crystal	symmetry	method	result
SnHf3H	Pm-3m	BEEF-vdW	Poisson's ratio νH in the Hill approximation 0.361
CuKH2	C2/m	GGA-PBEsol	enthalpy of formation -0.17 eV/atom